Computed values

crystal, symmetry, system, functional, remark, result
the Ca vacancy on Ca/Si-terminated CrB-type CaSi(001), -, ideal cut, DFT-PBEsol, the same calculation in r2SCAN missed its lab check on pure metals' adatoms; its lowest form is Si vacancy plus Si on Ca's site; a lower path may exist; may not be converged with the cell's size; this ideal face wouldn't be stable in equilibrium, "activation energy of diffusion, formation plus migration (across [100], stoichiometric crystal at 300 °C) 3.36 eV"
IrAl, Pm-3m, Al on Ir's site paired with one Ir vacancy, DFT-PBEsol, the same calculation in r2SCAN missed its lab check on diffusion in compounds; pairs of vacancies form at almost no cost in this crystal, "activation energy of diffusion, formation plus migration (stoichiometric crystal at 300 °C) 6.75 eV"
iridium monosilicide, "Pnma, No. 62", Ir–Si vacancy pair, DFT-PBEsol, "the same calculation in r2SCAN missed its lab check on diffusion in compounds; the perfect crystal would probably distort at 0 K; a lower path may exist; the crystal distorts easily, so it may depend on the cell; may not be converged with the cell's size", "activation energy of diffusion, formation plus migration (along a, stoichiometric crystal at 300 °C) 5.17 eV; activation energy of diffusion, formation plus migration (along b, stoichiometric crystal at 300 °C) 4.77 eV; activation energy of diffusion, formation plus migration (along c, stoichiometric crystal at 300 °C) 5.17 eV"
nickel disilicide, "Fm-3m, No. 225", Ni_{i} center, DFT-r2SCAN, this method missed its lab check on diffusion in compounds; which defect holds an off-stoichiometry is unsure, "activation energy of diffusion, formation plus migration (stoichiometric crystal at 300 °C) 4.55 eV"
zirconium disilicide, "Cmcm, No. 63", V_{Si} center, DFT-PBEsol, the same calculation in r2SCAN missed its lab check on diffusion in compounds, "activation energy of diffusion, formation plus migration (along c, stoichiometric crystal at 300 °C) 1.62 eV"
Ru2Si, "Pnma, No. 62", silicon-on-ruthenium-site plus ruthenium monovacancy pair, DFT-r2SCAN, this method missed its lab check on diffusion in compounds; a lower path may exist, "activation energy of diffusion, formation plus migration (along c, stoichiometric crystal at 300 °C) 3.74 eV"